DFT results

| crystal | space group | system | method | remark | result |
|---|---|---|---|---|---|
| monoclinic HfO2 | P21/c | C on O's site next to Si on Hf's site, on the O site with 4 Hf neighbours at a mean 2.20 Å, net spin 1 μB at charge +1 and 0 μB at charge 0 | HISS | it has rearranged away from the named sites; one charge is never the lowest (negative U) | mass-weighted displacement ΔQ between charge states +1 and 0 2.84 amu^½ Å; maximum displacement of any atom between the q = +1 and q = 0 geometries 0.16 angstrom |
| anatase TiO2 | - | Cu replacing Ti, total magnetization (μB): 2 for q = -1, 1 for q = -2 | DD-r2SCAN | - | mass-weighted displacement ΔQ between charge states -1 and -2 2.35 amu^½ Å; maximum displacement of any atom between the q = -1 and q = -2 geometries 0.28 angstrom |
| 4H-SiC | P63mc | complex of Mg replacing Si and a native C interstitial, quasi-cubic (k) Si site, total magnetic moment 1 μB for q = +1 and 0 μB for q = 0, metastable configuration for q = 0 | DD-r2SCAN | it has rearranged away from the named sites | mass-weighted displacement ΔQ between charge states +1 and 0 1.55 amu^½ Å; maximum displacement of any atom between the q = +1 and q = 0 geometries 0.22 angstrom |
| O-vacancy defect near the interface between SiO2 and Ge(001) | - | at a depth of 0.7 Å in amorphous SiO2 from interface 2, with 1 Ge and 1 Si nearest neighbors | HSE06 | one site in one model; one charge is only metastable; this method missed its lab check; includes rebonding | mass-weighted displacement ΔQ between charge states +2 and 0 12.4 amu^½ Å |
| alpha-Al2O3 | R-3c | Nb on Al's site, net spin 0 μB at charge +2 and 1 μB at charge +1 | r2SCAN | - | mass-weighted displacement ΔQ between charge states +2 and +1 1.16 amu^½ Å; maximum displacement of any atom between the q = +2 and q = +1 geometries 0.10 angstrom |
| β-Si3N4 | P63/m | complex of Ti replacing Si and an interstitial H atom, total magnetic moment 1 μB for q = 0 and 0 μB for q = -1, metastable configuration at q = -1 | HISS | a lower electronic state was found | mass-weighted displacement ΔQ between charge states 0 and -1 1.80 amu^½ Å; maximum displacement of any atom between the q = 0 and q = -1 geometries 0.21 angstrom |
| zinc-blende AlAs | F-43m | Al on As's site, net spin 3 μB at charge +1 and 2 μB at charge 0 | DD-r2SCAN | - | mass-weighted displacement ΔQ between charge states +1 and 0 2.07 amu^½ Å; maximum displacement of any atom between the q = +1 and q = 0 geometries 0.15 angstrom |
| wurtzite GaN | P63mc | Ca on Ga's site next to a vacancy of Ga, net spin 0 μB at charge 0 and 1 μB at charge -1 | r2SCAN | - | mass-weighted displacement ΔQ between charge states 0 and -1 2.13 amu^½ Å; maximum displacement of any atom between the q = 0 and q = -1 geometries 0.12 angstrom |
| zinc-blende GaP | F-43m | Pd on Ga's site, net spin 2 μB at charge +1 and 3 μB at charge 0 | DD-r2SCAN | the spin is unsure | mass-weighted displacement ΔQ between charge states +1 and 0 1.34 amu^½ Å; maximum displacement of any atom between the q = +1 and q = 0 geometries 0.07 angstrom |
| interstitial H near the interface of SiO2 on the polar faces of Al0.25Ga0.75N | - | 1.5 Å into the amorphous SiO2 from interface 1, the metal face, (0001), of Al0.25Ga0.75N against SiO2, bonded to 1 O at charge +1, bonded to 1 Ga at charge -1 | HSE06 | one site in one model; a metastable level; the H stays a proton, with its electrons on the stack's own atoms; this method missed its lab check; includes rebonding | mass-weighted displacement ΔQ between charge states 0 and -1 4.0 amu^½ Å |
| monoclinic ZrO2 | - | native Zr interstitial, total magnetization (μB): 1 for q = +1, 0 for q = 0 | HISS | - | mass-weighted displacement ΔQ between charge states +1 and 0 1.96 amu^½ Å; maximum displacement of any atom between the q = +1 and q = 0 geometries 0.15 angstrom |
| O interstitial near the amorphous La2O3/amorphous SiO2 interface | - | at a depth of 4.4 Å in amorphous La2O3 from interface 1, first shell of 2 La + 1 Si for defect charge +2 and 2 La + 1 Si for -2 | HSE06 | one site in one model; a metastable level; includes a wider rearrangement of the stack; the defect moves or rebonds away from this site; this method missed its lab check; includes rebonding | mass-weighted displacement ΔQ between charge states 0 and -1 14.3 amu^½ Å |
| beta-Ga2O3 | - | vanadium replacing Ga, gallium site having 6 oxygen neighbours, mean distance 2.00 Å, excess of spin-up over spin-down worth 1 μB at charge +1 and 2 μB at charge 0 | r2SCAN | - | mass-weighted displacement ΔQ between charge states +1 and 0 1.34 amu^½ Å; maximum displacement of any atom between the q = +1 and q = 0 geometries 0.10 angstrom |
| rocksalt MgO | - | Mg vacancy defect, total magnetization (μB): 4 for q = +2, 3 for q = +1 | r2SCAN | the spin is unsure; one charge would lose its carrier to a band; depends on the cell's size | mass-weighted displacement ΔQ between charge states +2 and +1 0.24 amu^½ Å; maximum displacement of any atom between the q = +2 and q = +1 geometries 0.02 angstrom |
| ordered Hf0.5Zr0.5O2 | Pc | complex of Ga replacing Hf and an O vacancy defect, at an O site coordinated by 2 Hf and 1 Zr (mean distance 2.11 Å), magnetic moment 1 μB in charge state +2 and 0 μB in charge state +1 | r2SCAN | one charge would lose its carrier to a band | mass-weighted displacement ΔQ between charge states +2 and +1 2.90 amu^½ Å; maximum displacement of any atom between the q = +2 and q = +1 geometries 0.22 angstrom |
| diamond cubic Si | Fd-3m | complex of an Au substitutional and a Sn substitutional, total magnetization (μB): 1 for q = 0, 0 for q = -1 | HISS | - | mass-weighted displacement ΔQ between charge states 0 and -1 2.47 amu^½ Å; maximum displacement of any atom between the q = 0 and q = -1 geometries 0.13 angstrom |
| zincblende GaAs | - | Ga-on-As antisite, total magnetization (μB): 0 for q = 0, 1 for q = -1 | r2SCAN | the spin is unsure | mass-weighted displacement ΔQ between charge states 0 and -1 1.82 amu^½ Å; maximum displacement of any atom between the q = 0 and q = -1 geometries 0.10 angstrom |
| sinoite (Si2N2O) | - | Cu replacing Si, total magnetization (μB): 3 for q = 0, 2 for q = -1 | r2SCAN | - | mass-weighted displacement ΔQ between charge states 0 and -1 1.49 amu^½ Å; maximum displacement of any atom between the q = 0 and q = -1 geometries 0.22 angstrom |
| diamond-cubic Ge | - | W substitutional, total magnetization (μB): 2 for q = 0, 1 for q = -1 | DD-r2SCAN | the spin is unsure | mass-weighted displacement ΔQ between charge states 0 and -1 1.12 amu^½ Å; maximum displacement of any atom between the q = 0 and q = -1 geometries 0.05 angstrom |
| O interstitial near the amorphous Al2O3/amorphous In3GaZn2O8 interface | - | 0.3 Å from interface 1 on the a-Al2O3 side, q = 0: 3 Al neighbours, q = -2: 3 Al + 1 In neighbours | HSE06 | one site in one model; one charge is only metastable; the defect moves or rebonds away from this site; its depth differs with its charge; this method missed its lab check; includes rebonding | mass-weighted displacement ΔQ between charge states 0 and -1 14.7 amu^½ Å |
| cubic Y2O3 | - | Sb replacing Y, yttrium site having 6 oxygen neighbours, mean distance 2.28 Å, excess of spin-up over spin-down worth 1 μB at charge +1 and 0 μB at charge 0 | HISS | one charge is never the lowest (negative U) | mass-weighted displacement ΔQ between charge states +1 and 0 2.83 amu^½ Å; maximum displacement of any atom between the q = +1 and q = 0 geometries 0.34 angstrom |
| H interstitial near where Al2SiO5 meets the (0001) face of GaN | - | 5.0 Å into amorphous Al2SiO5 from interface 1, Ga face (0001) of GaN against Al2SiO5, bonded to 1 O at charge +1 and to 1 Si at charge -1 | HSE06 | one site in one model; one charge is only metastable; this method missed its lab check; includes rebonding | mass-weighted displacement ΔQ between charge states +1 and -1 17.1 amu^½ Å |
| α-quartz SiO2 | P3221 | B on Si's site next to interstitial Cu, net spin 1 μB at charge -1 and 0 μB at charge -2, in a metastable form at charge -2 | DD-r2SCAN | one charge is never the lowest (negative U) | mass-weighted displacement ΔQ between charge states -1 and -2 2.77 amu^½ Å; maximum displacement of any atom between the q = -1 and q = -2 geometries 0.27 angstrom |
| wurtzite AlN | - | Ti replacing Al, total magnetization (μB): 1 for q = 0, 2 for q = -1 | HISS | - | mass-weighted displacement ΔQ between charge states 0 and -1 1.01 amu^½ Å; maximum displacement of any atom between the q = 0 and q = -1 geometries 0.11 angstrom |
| model 3 of an O vacancy near the interface of SiO2 on polar 4H-SiC faces | - | a-SiO2/4H-SiC(000-1) C-face, interface 2, 4.4 Å into the a-SiO2, site bonded to 2 Si | HSE06 | one site in one model; one charge is only metastable; this method missed its lab check; includes rebonding | mass-weighted displacement ΔQ between charge states +2 and 0 9.4 amu^½ Å |
| C | Fd-3m | B on C's site next to a vacancy of C, net spin 2 μB at charge -1 and 1 μB at charge -2 | HISS | the pair isn't bound at some charges | mass-weighted displacement ΔQ between charge states -1 and -2 0.60 amu^½ Å; maximum displacement of any atom between the q = -1 and q = -2 geometries 0.11 angstrom |
| InGaZnO4 | P2/m | complex of W replacing In and an interstitial F atom, cation-ordered structure, In site coordinated by 6 O, average distance 2.19 Å, total magnetic moment 0 μB for q = +2 and 1 μB for q = +1, metastable configuration for q = +1 | DD-r2SCAN | - | mass-weighted displacement ΔQ between charge states +2 and +1 3.08 amu^½ Å; maximum displacement of any atom between the q = +2 and q = +1 geometries 0.17 angstrom |
| interstitial O near the interface of amorphous HfO2 on amorphous InGaZnO4 | - | 0.7 Å into the amorphous InGaZnO4 from interface 1, bonded to 1 In + 1 O at charge +1, bonded to 1 Ga + 1 In + 1 Zn at charge -2 | HSE06 | one site in one model; one charge is only metastable; the glass itself may hold the carrier; the defect moves or rebonds away from this site; its depth differs with its charge; this method missed its lab check; includes rebonding | mass-weighted displacement ΔQ between charge states 0 and -1 15.0 amu^½ Å |
| C-type Sc2O3 | - | N replacing O, total magnetic moment 1 μB for q = +4 and 2 μB for q = +3, metastable configuration at q = +4 | HISS | may be a broken-symmetry spin state; one charge is never the lowest (negative U); an unsure charge correction | mass-weighted displacement ΔQ between charge states +4 and +3 2.28 amu^½ Å; maximum displacement of any atom between the q = +4 and q = +3 geometries 0.24 angstrom |
| α-CaF2 | - | Na replacing Ca, total magnetization (μB): 1 for q = 0, 0 for q = -1 | r2SCAN | - | mass-weighted displacement ΔQ between charge states 0 and -1 3.97 amu^½ Å; maximum displacement of any atom between the q = 0 and q = -1 geometries 0.41 angstrom |